DFT results

DFT-PBEsol gives HfO2:Nd (Pca2₁, 6.25% cation-site substitution, 1.56% of O sites vacant for charge balance) ((001) film at 0% biaxial strain, one quasi-random Hf30Nd2O63 cell, uniform polarization reversal with the polar and spacer layers swapping roles) (remark: not checked against measurements) a ferroelectric switching barrier of 48.0 meV per formula unit, an energy difference between the reversed and initial states at fixed dopant positions of 23.4 meV per formula unit and a switched charge density along c divided by two (Ps) of 48.2 μC/cm².

r2SCAN+rVV10 predicts that one HCl molecule in non-crystalline GeS2 (at one cell's lowest site, centred 3.38 Å from the nearest atom of the undisturbed glass, closest contact H to S 2.23 Å, at rest) (remark: a learned potential made the glass; for the intact gas, which may also react with the glass) has a highest harmonic frequency of the guest (host atoms fixed) of 2480 cm⁻¹, an ω_harm of the guest (2nd highest mode, fixed host) of 500 cm⁻¹, a harmonic vibrational frequency of the guest's 3rd highest mode with the glass atoms frozen of 380 cm⁻¹, a guest harm. vib. freq. (4th highest, glass fixed) of 120 cm⁻¹, a guest harm. vib. freq. (5th highest, glass fixed) of 70 cm⁻¹ and a guest harm. vib. freq. (6th highest, glass fixed) of 40 cm⁻¹.